{"formula": "bilayer of GaSe-type Ga2SeTe (Te-Ga-Ga-Se from the bottom) on SnSe2 in AbC AbbA stacking", "case": "sites lettered from the bottom, anions in capitals, strained to a common lattice", "xc": "optB86b-vdW", "remark": "not checked against measurements; rough, as the gap is nearly or fully closed", "electrostatic potential difference (vacuum above minus vacuum below) [mV]": 60.9, "interlayer C-mode frequency (rigid-layer approximation) [cm⁻¹]": 16.2, "out-of-plane rigid-layer mode frequency [cm⁻¹]": 24.3}
{"formula": "bilayer of GaSe-type Ga2SSe (Se-Ga-Ga-S from the bottom) on PtSe2 in AbC AccA stacking", "case": "sites lettered from the bottom, anions in capitals, strained to a common lattice", "xc": "HSE06-D3(BJ) on r2SCAN+rVV10 geometries", "remark": "not checked against measurements; rough at this method's coarser settings", "electrostatic potential difference (vacuum above minus vacuum below) [mV]": -46.0}
{"formula": "GaSe-supported ZrSSe layer (Se-Zr-S bottom to top) in AbbA CaB registry", "case": "sites lettered from the bottom, anions in capitals, strained to a common lattice", "xc": "rev-vdW-DF2", "remark": "not checked against measurements", "electrostatic potential difference (vacuum above minus vacuum below) [mV]": 56.0, "interlayer C-mode frequency (rigid-layer approximation) [cm⁻¹]": 12.4, "out-of-plane rigid-layer mode frequency [cm⁻¹]": 28.9}
{"formula": "a bilayer of GaSe-type GaInSe2 (Se-In-Ga-Se from the bottom) on SnSe2 in AbC CaaC stacking", "case": "sites lettered from the bottom, anions in capitals, strained to a common lattice", "xc": "optB86b-vdW", "remark": "not checked against measurements", "electrostatic potential difference (vacuum above minus vacuum below) [mV]": 240.3}
{"formula": "heterobilayer of antiparallel GaSe-type InS stacked on SnSe2 in the AbC BaaB configuration", "case": "sites lettered from the bottom, anions in capitals, strained to a common lattice", "xc": "rev-vdW-DF2", "remark": "not checked against measurements", "electrostatic potential difference (vacuum above minus vacuum below) [mV]": -34.8, "interlayer C-mode frequency (rigid-layer approximation) [cm⁻¹]": 14.7, "out-of-plane rigid-layer mode frequency [cm⁻¹]": 25.5}
{"formula": "heterobilayer of SnSSe over PtSe2, stacked AbC AcB, with atomic planes S, Sn, Se from the bottom up in the upper layer", "case": "sites lettered from the bottom, anions in capitals, strained to a common lattice", "xc": "optB86b-vdW", "remark": "not checked against measurements; rough, as the gap is nearly or fully closed", "electrostatic potential difference (vacuum above minus vacuum below) [mV]": 429.8, "interlayer C-mode frequency (rigid-layer approximation) [cm⁻¹]": 16.0, "out-of-plane rigid-layer mode frequency [cm⁻¹]": 25.4}
{"formula": "bilayer of GaSe-type GaInS2 (S-Ga-In-S from the bottom) on PtSe2 midway between AbC AbbA and AbC BccB stacking", "case": "sites lettered from the bottom, anions in capitals, strained to a common lattice", "xc": "HSE06-D3(BJ) on r2SCAN+rVV10 geometries", "remark": "not checked against measurements", "electrostatic potential difference (vacuum above minus vacuum below) [mV]": -363.6}